Compound, Symmetry, Theory, Result, experiment
La4ScSe8Y3, "R-3m, rhombohedral", r²SCAN+rVV10, volume-normalised absorption cross-section of a small spherical particle in water over 400–700 nm 42 μm²/μm³; volume-normalised absorption cross-section of a small spherical particle in water over 700–1350 nm 12 μm²/μm³, -
GeInY3, "Fmm2, orthorhombic", r²SCAN, electron occupation of the 4s subshell per germanium atom 1.4; barycentre of the filled part of the Ge 4s band referenced to the Fermi energy -8.51 eV; electron occupation of the 4p subshell per germanium atom 3.2; barycentre of the filled part of the Ge 4p band referenced to the Fermi energy -2.24 eV, -
BeFeGaV, "F-43m, cubic", r²SCAN, interband ε2 at 3 eV 22; interband ε2 at 5 eV 9.6, -
Au3Ge4La2Rh, "P-4m2, tetragonal", r²SCAN, CIELAB lightness L* 77; a* coordinate in CIELAB color space -2; colour coordinate b* 3; metric chroma C*ab 4, -
InSn2I5, I4/mcm, r²SCAN+rVV10, in-plane (ab) electron effective mass 0.22 m_0, -
C10H10N2NaO4ReS2, "P-1, triclinic", r²SCAN+rVV10, hole mass 13° off the ab-plane normal 6.0 m_0; effective hole mass 13° away from the [110] direction 19 m_0, -
N4NdPmPr2, "P2/m, monoclinic", r²SCAN, VB1–VB2 splitting 0.00 eV, -
Al4AuCoY2, "Amm2, orthorhombic", r²SCAN, EFG tensor eigenvalue Vzz for Co 2.83 ×10²¹ V/m²; η of the EFG at Co 0.50; unsigned quadrupole coupling constant (QCC) of Co 28.7 MHz; highest NQR transition frequency for Co 5.99 MHz, -
BiGaSe3, "P2_1/m, monoclinic", r²SCAN+rVV10 shifted to the HSE06 gap, n∞ 2.98; ε∞ 8.91; n at 589 nm 3.53; long-wavelength birefringence 0.441; Δn at 589 nm 0.744; optical absorption edge at 1 μm⁻¹ (direct transitions only) 1.77 eV, -
F8O5Y6, "P1, triclinic", r²SCAN, average electron effective mass 0.93 m_0, -
IrMo2Rh, "Pmm2, orthorhombic", r²SCAN, electron occupation of the 4d subshell per molybdenum atom 5.2; barycentre of the filled part of the Mo 4d band referenced to the Fermi energy -2.67 eV; electron occupation of the 4d subshell per rhodium atom 8.1; barycentre of the filled part of the Rh 4d band referenced to the Fermi energy -3.13 eV; electron occupation of the 5d subshell per iridium atom 7.8; barycentre of the filled part of the Ir 5d band referenced to the Fermi energy -3.47 eV, -
Cr2FeMnN, "P4/mmm, tetragonal", r²SCAN, magnetic moment per atom 0.17 μB/atom, -
B3H12Pm, "Fm-3c, cubic", r²SCAN, nearest-neighbour bond length d(B–H) 1.22 Å; nearest-neighbour bond length d(Pm–H) 2.38 Å, -
AgCuAl2Se4, I-42m, HSE, calculated band gap 1.75 eV, -
RuV3Zr2, "P6_3/mmc, hexagonal", r²SCAN, interband ε2 at 0.5 eV 70; interband ε2 at 0.75 eV 65; interband ε2 at 1 eV 59; interband ε2 at 1.25 eV 50; interband ε2 at 1.5 eV 48; interband ε2 at 2 eV 27, -
Fr2H3K, "Immm, orthorhombic", r²SCAN+rVV10, average electron effective mass 0.46 m_0, -
CaGa2Pd4Y2, "C2/m, monoclinic", r²SCAN, "Drude plasma frequency 3.84 eV; root-mean-square Fermi velocity 4.81 ×10⁵ m/s; product of electrical resistivity ρ and carrier mean free path λ 17.5 ×10⁻¹⁶ Ω m²; ωp,min 2.78 eV; plasma frequency along the direction where it is highest 4.96 eV; ρ × λ (best axis) 11.8 ×10⁻¹⁶ Ω m²", -
Pt2Sb, "C2/m, monoclinic", r²SCAN, volume per atom 18.4 Å3/atom, -
C15H18Cl2O, "C2, monoclinic", r²SCAN with spin–orbit coupling, valence-band spin splitting Δv 0.00 meV; spin-splitting energy ΔE (CB) 0.00 meV, -
Ba4Sr4Ca5, I4/m, r²SCAN, unsigned quadrupole coupling constant (QCC) of Sr 12.0 MHz; highest NQR transition frequency for Sr 1.99 MHz, -
GaSc2Zn2, "P4/mbm, tetragonal", r²SCAN, width of the photon-energy range with hyperbolic dispersion 0.00 eV; average interband ε₂ between 800 and 2500 nm 28, -
plumbic oxide (PbO2), "I4_1/amd, tetragonal", r²SCAN, convex hull distance ΔE_hull 76 meV/atom; cohesive energy per atom 3.72 eV atom⁻¹; mass per unit volume 8.27 g/cc; SOC-corrected formation energy -0.803 eV atom⁻¹, "PbO2 (P42/mnm): cohesive energy 3.34 eV per atom (heats of formation); PbO2 (plattnerite, P42/mnm): formation enthalpy -277.4 kJ/mol (298.15 K); PbO2 (β, P42/mnm): density 9.63 g/cm³"
Na2NiSSe, "Cmc2_1, orthorhombic", r²SCAN, m*_DOS (electrons) 3.4 m_0; effective density of states at the conduction band edge at 300 K 1.5e+20 per cm³; energy separation to the next conduction band 0.08 eV; hole effective mass 2.9 m_0; hole DOS effective mass 4.0 m_0; effective density of states in the valence band at 300 K 2e+20 per cm³, -
Sr4BiSbO, Cmcm, r²SCAN+rVV10, effective hole mass parallel to a 0.34 m_0; c-axis hole effective mass 0.34 m_0; hole effective mass along [010] 1.5 m_0, -